PBEsol gives a (010)-oriented surface of orthorhombic GaFeGe (No. 70) (4.3 Å film) a magnetization M of 0.60 μB/atom.

PBEsol+U gives the (110) surface of K2NiO2 (I4/mmm) (11.1 Å film) a magnetization M of 0.40 μB/atom.

r2SCAN+SOC gives Mn2GeBr6 (C2/m) a magnetization M of 1.11 μB/atom.

HISS predicts that a slab model of the (100) surface of TaLaGe (about 8 Å thick (on the ordered crystal's own axes), with Ce for the outermost La) has a magnetization M of 0.22 μB/atom.

r2SCAN predicts that a (110)-oriented surface of tetragonal FeCa4O5 (No. 87) (10.4 Å film) has a magnetization M of 0.41 μB/atom.

LDA predicts that a (10-11)-oriented surface of hexagonal Fe6MnGe6 (No. 191) (11.3 Å film) has a magnetization M of 0.95 μB/atom.

HISS gives rhombohedral MnAgSe2 (No. 160) (remark: not the ground state) a magnetization M of 1.00 μB/atom.

GAM predicts that a (11-20)-oriented surface of rhombohedral ReZnF6 (No. 148) (12.9 Å film) has a magnetization M of 0.38 μB/atom.

r2SCAN predicts that a (10-10)-oriented surface of hexagonal Fe3Y2Si (No. 194) (4.4 Å film) has a magnetization M of 1.12 μB/atom.

HSE06 predicts that a (001)-oriented surface of tetragonal CuCo8 (No. 139) (5.2 Å film) (remark: doubtful: the cells may be in different spin or electronic states, so their differences needn't come from the stated change) has a magnetization M of 1.74 μB/atom.

PBEsol gives a (11-20)-oriented surface of hexagonal Co7Fe (No. 187) (6.1 Å film) a magnetization M of 1.85 μB/atom.

r2SCAN gives a (100)-oriented surface of tetragonal Zn2CoMn (No. 139) (5.5 Å film) a magnetization M of 1.32 μB/atom.

PBEsol predicts that a (10-10)-oriented surface of trigonal SnGa2Mn2 (No. 164) (3.8 Å film) has a magnetization M of 1.33 μB/atom.

PBEsol+SOC predicts that tetragonal Pd2PrSi2 (No. 139) (remark: not the ground state) has a magnetization M of 0.40 μB/atom.

PBEsol predicts that a (101)-oriented surface of tetragonal Ru2EuAs2 (No. 139) (3.9 Å film) has a magnetization M of 1.35 μB/atom.

HSE06 gives a (10-10)-oriented surface of rhombohedral Ni3Pt (No. 166) (6.0 Å film) a magnetization M of 0.85 μB/atom.

HSE06 gives a (001)-oriented surface of monoclinic Al2Ni3Co2 (No. 12) (11.2 Å film) (remark: doubtful: the run may have ended in a false, metastable or unconverged electronic or spin state) a magnetization M of 0.65 μB/atom.

HSE12 predicts that tetragonal Ru2EuSi2 (No. 139) has a magnetization M of 1.40 μB/atom.

HISS predicts that a freestanding sheet of monoclinic VZrSe4 (No. 10) (2 layers) has a magnetization M of 0.21 μB/atom.

PBEsol predicts that the (11-20) surface of BaOsF6 (R-3) (7.5 Å film) has a magnetization M of 0.25 μB/atom.

PBEsol gives CuNb2O6 (P-1) (remark: not the ground state) a magnetization M of 0.11 μB/atom.

r2SCAN+rVV10 gives α-TiCl3 a magnetization M of 0.25 μB/atom.

LDA predicts that a (110)-oriented surface of cubic SnRuVTi (No. 216) (8.9 Å film) has a magnetization M of 0.58 μB/atom.

r2SCAN predicts that the (110) surface of CrMn2Al (P4/mmm) (4.0 Å film) (remark: doubtful) has a magnetization M of 0.87 μB/atom.